First-principles data

| Formula | Symmetry | Method | Remark | Magnetic moment per atom [μB per atom] |
|---|---|---|---|---|
| Rb2NaCeF6 | Fm-3m | r²SCAN+U | the magnetic order is undecided | 0.10 |
| Pb2CdF6 | P-3m1 | GGA-PBE | - | 0.00 |
| Ta3SI7 | P3m1 | r²SCAN+D3 | - | 0.00 |
| B8Se12S3I6 | P-6c2 | r²SCAN+rVV10 | - | 0.00 |
| CsClO4 | P21/m | r²SCAN+rVV10 | - | 0.00 |
| KRuS2 | I-42d | r²SCAN | - | 0.00 |
| filled skutterudite LaRu4P12 | - | r²SCAN | - | 0.00 |
| MoMn2Ge5 | P-4n2 | r²SCAN | - | 0.25 |